Simulation summary

## Ga₂O₃ in the amorphous phase, O atom (bonded to 3 Ga; 2.28 Å from the defect) at interstitial H (charge -1; as a hydroxyl; nearest metals Ga at 2.3 Å, Ga at 2.3 Å, Ga at 2.4 Å, Ga at 2.5 Å and Ga at 2.9 Å)
r2SCAN results
remark: such values missed their lab check; a learned potential made the glass; metals trap two of the electrons; includes a lasting rearrangement of the glass
quadrupole coupling C_Q of ¹⁷O: 6.42 MHz
field-gradient asymmetry η: 0.13

## amorphous In-Ga-O with In:Ga = 1:2, O atom (bonded to 2 In and 2 Ga; 3.85 Å from the defect) at interstitial H (charge +1; as a hydroxyl; nearest metals Ga at 2.4 Å, Ga at 2.5 Å, In at 2.6 Å, Ga at 2.9 Å and In at 3.3 Å)
HSE06 on r2SCAN geometries results
remark: such values missed their lab check; a learned potential made the glass; includes a lasting rearrangement of the glass
quadrupole coupling C_Q of ¹⁷O: -2.45 MHz

## amorphous phase of In-Ga-Zn-O with 2:3:1 cation stoichiometry, O atom (bonded to 3 In and 1 Zn; to 2 In and 1 Ga without the defect; 2.79 Å from the defect) at interstitial H (charge -1; as a hydroxyl; nearest metals In at 2.6 Å, Ga at 2.6 Å, In at 2.7 Å, Ga at 2.8 Å and In at 2.8 Å)
HSE06 on r2SCAN geometries results
remark: such values missed their lab check; a learned potential made the glass; metals trap two of the electrons, and in HSE06 such forms are almost never as stable as charge +1; includes a lasting rearrangement of the glass
quadrupole coupling C_Q of ¹⁷O: -3.75 MHz

## amorphous phase of In-Ga-Zn-O with 1:1:2 cation stoichiometry, O atom (of a hydroxyl; neighbours In at 2.18 Å (which has 6 O), In at 2.19 Å (6 O); H at 0.967 Å; 0.97 Å from the defect) at an O vacancy holding two H (charge +2; as one H on metal and a hydroxyl; the missing O was bonded to 1 Ga and 2 Zn; nearest metals Ga at 1.9 Å, Zn at 2.0 Å, Zn at 2.5 Å, Ga at 3.3 Å and Zn at 3.4 Å)
LAK on r2SCAN geometries results
remark: such values missed their lab check; a learned potential made the glass
quadrupole coupling C_Q of ¹⁷O: -6.95 MHz
field-gradient asymmetry η: 0.64

## amorphous In-Ga oxide (In:Ga = 1:5), O atom (bonded to 4 Ga; to 3 Ga without the defect; 2.81 Å from the defect) at an O vacancy holding one H (charge +1; as H on metal; the missing O was bonded to 1 In and 2 Ga; nearest metals Ga at 1.7 Å, Ga at 1.8 Å, In at 2.6 Å, Ga at 3.3 Å and In at 3.7 Å)
HSE06 on r2SCAN geometries results
remark: such values missed their lab check; a learned potential made the glass
quadrupole coupling C_Q of ¹⁷O: -2.02 MHz

## amorphous phase of In-Ga-Zn-O with 2:1:3 cation stoichiometry, O atom (bonded to 1 In and 3 Zn at 2.03 to 2.21 Å), pristine structure from quench run 5
r2SCAN results
remark: such values missed their lab check; a learned potential made the glass
quadrupole coupling C_Q of ¹⁷O: -2.99 MHz
field-gradient asymmetry η: 0.36

## amorphous Ga-Zn-O with Ga:Zn = 2:1, O atom (bonded to 3 Ga; 2.95 Å from the defect) at an O vacancy holding one H (charge -1; as H on metal; the missing O was bonded to 2 Ga and 1 Zn; nearest metals Ga at 1.8 Å, Ga at 1.9 Å, Ga at 3.1 Å, Ga at 3.1 Å and Zn at 3.3 Å)
HSE06 on r2SCAN geometries results
remark: such values missed their lab check; a learned potential made the glass; metals trap two of the electrons
quadrupole coupling C_Q of ¹⁷O: 4.82 MHz

## amorphous Ga-Zn-O with Ga:Zn = 1:1, O atom (bonded to 2 Ga and 2 Zn at 1.86 to 2.48 Å), pristine structure from quench run 5
r2SCAN results
remark: such values missed their lab check; a learned potential made the glass; the sign means little, as η is near 1
quadrupole coupling C_Q of ¹⁷O: 3.57 MHz
field-gradient asymmetry η: 0.91

## amorphous Ga-Zn-O with Ga:Zn = 1:5, O atom (bonded to 4 Zn; 3.15 Å from the defect) at interstitial H (charge +1; as a hydroxyl; nearest metals Zn at 2.3 Å, Zn at 2.5 Å, Zn at 2.5 Å, Zn at 2.6 Å and Zn at 2.7 Å)
r2SCAN results
remark: such values missed their lab check; a learned potential made the glass
quadrupole coupling C_Q of ¹⁷O: -1.58 MHz
field-gradient asymmetry η: 0.35

## amorphous phase of In-Ga-Zn-O with 5:1:6 cation stoichiometry, O atom (bonded to 1 In, 1 Ga and 2 Zn; 3.40 Å from the defect) at an O vacancy holding two H (charge +2; as one H on metal and a hydroxyl; the missing O was bonded to 4 Zn; nearest metals Zn at 1.9 Å, Zn at 1.9 Å, Zn at 2.0 Å, Zn at 2.0 Å and Ga at 3.6 Å)
HSE06 on r2SCAN geometries results
remark: such values missed their lab check; a learned potential made the glass
quadrupole coupling C_Q of ¹⁷O: 2.34 MHz

## amorphous In-Zn-O with In:Zn = 1:5, O atom (bonded to 4 Zn; 3.61 Å from the defect) at an O vacancy (charge 0; the missing O was bonded to 4 Zn; nearest metals Zn at 1.7 Å, Zn at 1.8 Å, Zn at 1.9 Å, Zn at 2.1 Å and Zn at 3.2 Å)
LAK on r2SCAN geometries results
remark: such values missed their lab check; a learned potential made the glass; it may ionize in a larger cell
quadrupole coupling C_Q of ¹⁷O: 2.33 MHz

## amorphous Ga-Zn-O with Ga:Zn = 5:1, O atom (bonded to 3 Ga; 3.12 Å from the defect) at an O vacancy (charge +2; the missing O was bonded to 3 Ga; nearest metals Ga at 1.5 Å, Ga at 2.0 Å, Ga at 2.8 Å, Ga at 3.0 Å and Ga at 3.4 Å)
LAK on r2SCAN geometries results
remark: such values missed their lab check; a learned potential made the glass
quadrupole coupling C_Q of ¹⁷O: 5.68 MHz

## amorphous In-Ga oxide (In:Ga = 3:1), O atom (bonded to 2 In and 1 Ga; 2.95 Å from the defect) at an O vacancy (charge 0; the missing O was bonded to 3 In; nearest metals In at 1.6 Å, In at 1.8 Å, In at 2.3 Å, Ga at 3.6 Å and In at 3.8 Å)
r2SCAN results
remark: such values missed their lab check; a learned potential made the glass
quadrupole coupling C_Q of ¹⁷O: 6.34 MHz
field-gradient asymmetry η: 0.45

## amorphous phase of In-Ga-Zn-O with 1:4:1 cation stoichiometry, O atom (bonded to 1 In, 1 Ga and 1 Zn at 1.91 to 2.44 Å), pristine structure from quench run 3
r2SCAN results
remark: such values missed their lab check; a learned potential made the glass
quadrupole coupling C_Q of ¹⁷O: 5.16 MHz
field-gradient asymmetry η: 0.25

## amorphous phase of In-Ga-Zn-O with 1:3:6 cation stoichiometry, O atom (bonded to 2 Ga and 2 Zn at 1.87 to 2.13 Å), pristine structure from quench run 6
HSE06 on r2SCAN geometries results
remark: such values missed their lab check; a learned potential made the glass
quadrupole coupling C_Q of ¹⁷O: 4.56 MHz

## amorphous In-Zn-O with In:Zn = 2:1, O atom (bonded to 4 In; 3.84 Å from the defect) at an O vacancy with one H 4.4 Å away (charge -1; as H on metal; the missing O was bonded to 2 In and 2 Zn; the metals nearest to the vacant site are In at 1.8 Å, In at 2.0 Å, Zn at 2.2 Å, Zn at 3.2 Å and In at 3.5 Å)
r2SCAN results
remark: such values missed their lab check; a learned potential made the glass; the structure isn't a minimum in HSE06; it may ionize in a larger cell; metals trap two of the electrons, and in HSE06 such forms are almost never as stable as charge +1
quadrupole coupling C_Q of ¹⁷O: -2.79 MHz
field-gradient asymmetry η: 0.62

## amorphous In-Ga-O with In:Ga = 1:1, O atom (bonded to 2 In and 2 Ga at 1.95 to 2.28 Å), pristine structure from quench run 5
r2SCAN results
remark: such values missed their lab check; a learned potential made the glass
quadrupole coupling C_Q of ¹⁷O: 1.91 MHz
field-gradient asymmetry η: 0.56

## amorphous In-Ga-Zn oxide (In:Ga:Zn = 3:1:2), O atom (bonded to 2 In and 2 Ga; 3.72 Å from the defect) at an O vacancy holding two H (charge +2; as one H on metal and a hydroxyl; the missing O was bonded to 4 In; nearest metals In at 2.1 Å, In at 2.3 Å, In at 2.3 Å, In at 2.6 Å and Ga at 3.5 Å)
HSE06 on r2SCAN geometries results
remark: such values missed their lab check; a learned potential made the glass
quadrupole coupling C_Q of ¹⁷O: 3.67 MHz

## amorphous phase of In-Ga-Zn-O with 2:1:1 cation stoichiometry, O atom (bonded to 4 In; 3.55 Å from the defect) at an O vacancy with one H 2.3 Å away (charge -1; as H on metal; the missing O was bonded to 1 In and 2 Ga; the metals nearest to the vacant site are Ga at 1.7 Å, In at 1.7 Å, Ga at 2.2 Å, Zn at 3.2 Å and In at 3.2 Å)
HSE06 on r2SCAN geometries results
remark: such values missed their lab check; a learned potential made the glass; it may ionize in a larger cell; metals trap two of the electrons, and in HSE06 such forms are almost never as stable as charge +1
quadrupole coupling C_Q of ¹⁷O: -2.67 MHz

## amorphous InGaZnO4, O atom (neighbours Ga at 1.85 Å (which has 4 O), Ga at 1.98 Å (5 O), In at 2.25 Å (5 O); 2.39 Å from the defect) at an O vacancy (charge +2; the missing O was bonded to 2 Ga and 1 Zn; nearest metals Zn at 2.1 Å, Ga at 2.4 Å, Zn at 2.9 Å, Ga at 2.9 Å and In at 3.1 Å)
r2SCAN results
remark: such values missed their lab check; a learned potential made the glass
quadrupole coupling C_Q of ¹⁷O: -3.74 MHz
field-gradient asymmetry η: 0.73

## amorphous phase of In-Ga-Zn-O with 1:3:2 cation stoichiometry, O atom (of a hydroxyl; neighbours Ga at 1.87 Å (which has 4 O), In at 2.20 Å (5 O); H at 0.975 Å; 0.97 Å from the defect) at interstitial H (charge +1; as a hydroxyl; nearest metals Ga at 2.4 Å, In at 2.6 Å, Ga at 2.7 Å, Zn at 2.9 Å and Ga at 3.2 Å)
LAK on r2SCAN geometries results
remark: such values missed their lab check; a learned potential made the glass
quadrupole coupling C_Q of ¹⁷O: -6.33 MHz
field-gradient asymmetry η: 0.67

## amorphous Ga-Zn-O with Ga:Zn = 1:2, O atom (bonded to 4 Zn at 1.91 to 1.99 Å), pristine structure from quench run 3
r2SCAN results
remark: such values missed their lab check; a learned potential made the glass
quadrupole coupling C_Q of ¹⁷O: 1.60 MHz
field-gradient asymmetry η: 0.58

## amorphous phase of In-Ga-Zn-O with 3:2:1 cation stoichiometry, O atom (bonded to 4 In at 2.09 to 2.40 Å), pristine structure from quench run 7
r2SCAN results
remark: such values missed their lab check; a learned potential made the glass
quadrupole coupling C_Q of ¹⁷O: -2.22 MHz
field-gradient asymmetry η: 0.83

## amorphous phase of In-Ga-Zn-O with 3:1:1 cation stoichiometry, O atom (bonded to 2 In and 1 Ga; to 3 In and 1 Ga without the defect; 3.05 Å from the defect) at an O vacancy holding two H (charge +2; as one H on metal and a hydroxyl; the missing O was bonded to 1 In and 2 Ga; nearest metals Ga at 1.9 Å, Ga at 2.2 Å, In at 2.8 Å, In at 3.4 Å and In at 3.5 Å)
r2SCAN results
remark: such values missed their lab check; a learned potential made the glass
quadrupole coupling C_Q of ¹⁷O: 3.65 MHz
field-gradient asymmetry η: 0.53

## amorphous In-Ga-O with In:Ga = 2:1, O atom (bonded to 1 In and 2 Ga; 2.59 Å from the defect) at interstitial H (charge -1; as H on metal; nearest metals In at 1.8 Å, In at 2.3 Å, Ga at 2.5 Å, In at 3.2 Å and Ga at 3.5 Å)
LAK on r2SCAN geometries results
remark: such values missed their lab check; a learned potential made the glass; usually not the lowest form at this charge
quadrupole coupling C_Q of ¹⁷O: 5.10 MHz

## amorphous In-Zn oxide (In:Zn = 1:2), O atom (bonded to 4 Zn; 2.55 Å from the defect) at an O vacancy (charge +2; the missing O was bonded to 1 In and 3 Zn; nearest metals Zn at 1.9 Å, Zn at 2.3 Å, In at 2.3 Å, Zn at 2.6 Å and Zn at 2.9 Å)
LAK on r2SCAN geometries results
remark: such values missed their lab check; a learned potential made the glass
quadrupole coupling C_Q of ¹⁷O: 3.16 MHz

## amorphous phase of In-Ga-Zn-O with 2:1:2 cation stoichiometry, O atom (bonded to 1 In, 1 Ga and 2 Zn; to 1 Ga and 2 Zn without the defect; 2.94 Å from the defect) at two interstitial H from a split H2 (charge 0; as one H on metal and a hydroxyl; the metals nearest to either H are Zn at 1.6 Å, In at 2.7 Å, In at 2.8 Å, Zn at 2.8 Å and In at 3.1 Å)
LAK on r2SCAN geometries results
remark: such values missed their lab check; a learned potential made the glass
quadrupole coupling C_Q of ¹⁷O: -2.19 MHz